Crystal; Space group; System; Method; E_surf [J/m^2]
CaPd2Si; Pnma, #62; (110) surface; r2SCAN; 1.2
BaAuSi; P213, #198; (520) surface; r2SCAN; 0.7
BaCu2O2; I41/amd, #141; (103) surface; r2SCAN; 0.7
Cs4O; I41/amd; (301) surface; r²SCAN+rVV10; 0.1